[DFT-LDA] Ni2 Pd3 Pt1 Si3 [Amm2] (remark: doubtful: it includes the strain energy of another functional's geometry): alloy formation enthalpy from the Amm2 parent compounds PtPdSi and NiPdSi = 29.10 meV per atom